Simulation summary

Ga2AlBAs4 (R3m), (11-20)-oriented surface, 5.8 Å film
functional: SevenNet-0 (machine-learned potential)
γ_surf: 0.31 J/m^2

MgAgSn (F-43m), (110)-oriented surface, 18.2 Å film
functional: r2SCAN+SOC
remark: doubtful: it includes the strain energy of another functional's geometry
γ_surf: 0.84 J/m^2

CaY3Bi4 (P2/c)
functional: optB88-vdW
D(E) averaged from about 0.4 eV below to about 0.4 eV above EF: 0.437 states/eV per atom

ZrTa2NbN4 (P4mm), tin-for-zirconium substitution (Sn_Zr), 1 in 4
functional: r²SCAN
D(E) averaged from about 0.4 eV below to about 0.4 eV above EF: 0.372 states/eV per atom

Ba6Mg5Ag (Cmmm)
functional: HSE
D(E) averaged from about 0.4 eV below to about 0.4 eV above EF: 0.815 states/eV per atom

Fe3RhSb8 (P2/m), neutral iron monovacancy (V_Fe) (site 2 of 2), 24-atom cell
functional: PBEsol+DMFT
largest long-lived d-shell local moment in the paramagnetic state: 0.584 Bohr magnetons
largest instantaneous d-shell magnetic moment: 1.753 Bohr magnetons

SrGeSe3 (C2/m), (001)-oriented surface, 9.4 Å film
functional: MS-B86bl
remark: doubtful: it includes the strain energy of another functional's geometry
γ_surf: 0.07 J/m^2

BaSrZn2 (P4/mmm), neutral barium monovacancy (V_Ba), 32-atom cell, from the pure elements
functional: r²SCAN
ΔEf: 1.96 eV

Pt3Pd7 (C2/m), (100)-oriented surface, 6.9 Å film
functional: r²SCAN
remark: doubtful
D(E) averaged from about 0.2 eV below to about 0.2 eV above EF: 1.806 states/eV per atom

In3GaAsSb3 (R3m), (11-20)-oriented surface, 11.2 Å film
functional: HSE
calculated Eg^dir: 1.018 eV

FeRh4 (I4/mmm)
functional: BEEF-vdW
remark: not the ground state
magnetic moment per atom: 0.58 μ_B/atom

TiTaW14 (Cmmm), neutral tungsten monovacancy (V_W) (site 5 of 6), 32-atom cell
functional: r²SCAN
mean outward relaxation of the nearest neighbours around the defect: -0.032 Å
maximum change in position of a host atom: 0.037 Å

Ti3AuAl2 (Cmmm), (010)-oriented surface, 5.9 Å film
functional: MS-PBEl
D(E) averaged from about 0.2 eV below to about 0.2 eV above EF: 1.283 states/eV per atom

Cs2GeF2Br2Cl2 (Fmmm)
functional: r2SCAN+rVV10
remark: doubtful: it includes the strain energy of another functional's geometry
E_mix (ref. Cs2GeF2Cl4 and Cs2GeF2Br4, both I4/mmm): 0.969 meV atom⁻¹

Co2AgNi6Cu6 (Fmm2)
functional: r2SCAN+rVV10
D(E) averaged from about 0.4 eV below to about 0.4 eV above EF: 0.783 states/eV per atom
spin polarisation in the vicinity of the Fermi level: -61.03 %
maximum atom-resolved spin moment: 2.009 Bohr magnetons

ScV2 (I4/mmm)
functional: GGA-PBEsol
calculated Eg: 0.00 eV